Compound & Symmetry & Functional & Remark & ΔH_mix relative to LaFe2Si (R-3m) and LaFe2Ge (R-3m) [meV per atom] & Poisson's ratio (Hill) & Longitudinal sound velocity v_l (polycrystalline) [km s⁻¹] & Shear sound speed (polycrystalline) [km s⁻¹] & Debye temperature from elastic constants [K] \\
\hline
La3Fe6Si2Ge & C2/m, #12 & DFT (PBEsol) & doubtful: it relaxed to a cell whose proportions differ from the given one's by over 8% & -0.711 & 0.317 & 5.001 & 2.587 & 329.3 \\